First-principles data

| Formula | Case | Functional | Remark | Result |
|---|---|---|---|---|
| amorphous Ga-Zn oxide (Ga:Zn = 1:2) | Ga atom (bonded to 4 O at 1.81 to 1.98 Å), defect-free, quenched sample 7 | LAK on r2SCAN geometries | such values missed their lab check; a learned potential made the glass | ⁷¹Ga QCC (C_Q) 23.2 MHz |
| amorphous In-Ga-Zn-O (In:Ga:Zn = 1:3:6) | Ga atom (bonded to 4 O; 2.39 Å from the defect) at an O vacancy holding one H (charge +1; as H on metal; the missing O was bonded to 2 Ga and 2 Zn; nearest metals Zn at 1.8 Å, Ga at 1.9 Å, Ga at 2.4 Å, Zn at 2.4 Å and Ga at 3.5 Å) | HSE06 on r2SCAN geometries | such values missed their lab check; a learned potential made the glass; the sign means little, as η is near 1 | ⁷¹Ga QCC (C_Q) -26.8 MHz |
| amorphous Ga-Zn-O with Ga:Zn = 5:1 | Ga atom (bonded to 5 O; to 4 O without the defect; 2.81 Å from the defect) at interstitial H (charge +1; as a hydroxyl; nearest metals Ga at 2.3 Å, Ga at 2.8 Å, Ga at 2.9 Å, Zn at 2.9 Å and Ga at 3.1 Å) | LAK on r2SCAN geometries | such values missed their lab check; a learned potential made the glass | ⁷¹Ga QCC (C_Q) -34.5 MHz |
| amorphous In-Ga-O with In:Ga = 1:1 | Ga atom (bonded to 4 O; 2.47 Å from the defect) at interstitial H (charge -1; as a hydroxyl; nearest metals Ga at 2.5 Å, In at 2.5 Å, In at 2.7 Å, In at 2.7 Å and In at 2.8 Å) | r²SCAN | such values missed their lab check; a learned potential made the glass; it may ionize in a larger cell; metals trap two of the electrons, and in HSE06 such forms are almost never as stable as charge +1; includes a lasting rearrangement of the glass | ⁷¹Ga QCC (C_Q) -15.5 MHz; quadrupolar asymmetry 0.40 |
| amorphous Ga-Zn-O with Ga:Zn = 1:5 | Ga atom (bonded to 4 O at 1.81 to 1.88 Å) (the lower in coupling of 2 such), quenched structure 5, no defects | LAK on r2SCAN geometries | such values missed their lab check; a learned potential made the glass | ⁷¹Ga QCC (C_Q) -12.5 MHz |
| amorphous In-Ga-Zn-O (In:Ga:Zn = 2:1:2) | Ga atom (bonded to 4 O; 3.81 Å from the defect) at an O vacancy (charge 0; the missing O was bonded to 3 In and 1 Zn; nearest metals In at 1.7 Å, Zn at 1.8 Å, In at 2.1 Å, In at 2.6 Å and Zn at 3.5 Å) | LAK on r2SCAN geometries | such values missed their lab check; a learned potential made the glass | ⁷¹Ga QCC (C_Q) -16.4 MHz |
| amorphous In-Ga-O with In:Ga = 1:2 | Ga atom (bonded to 4 O at 1.82 to 1.89 Å), quenched structure 3, no defects | LAK on r2SCAN geometries | such values missed their lab check; a learned potential made the glass | ⁷¹Ga QCC (C_Q) 20.3 MHz |
| amorphous In-Ga-O with In:Ga = 2:1 | Ga atom (bonded to 5 O; 3.04 Å from the defect) at an O vacancy holding one H (charge -1; as H on metal; the missing O was bonded to 1 In and 2 Ga; nearest metals In at 1.5 Å, Ga at 2.1 Å, Ga at 2.1 Å, In at 3.2 Å and Ga at 3.4 Å) | r²SCAN | such values missed their lab check; a learned potential made the glass; the structure isn't a minimum in HSE06; it may ionize in a larger cell; metals trap two of the electrons, and in HSE06 such forms are almost never as stable as charge +1 | ⁷¹Ga QCC (C_Q) 14.3 MHz; quadrupolar asymmetry 0.55 |